Formula; Symmetry; Functional; Calculated minimum direct energy gap [eV]; Harmonic average of the effective mass of holes over crystal directions [m_0]
BaSrSn; F-43m; HSE06; 0.723; 0.542